DFT results

[PET-OMat-S (machine-learned potential)] Ni2RhMgC in P4/mmm, tetragonal: elastic constant C44 = 52.46 GPa, Poisson's ratio (Hill average) = 0.330, longitudinal speed of sound in a polycrystal = 6.163 km/s, transverse speed of sound in a polycrystal = 3.102 km/s, elastic Debye temperature = 454.2 K
[r2SCAN] Sn2GeSi2 in R-3m: volume = 26.2 Å³/atom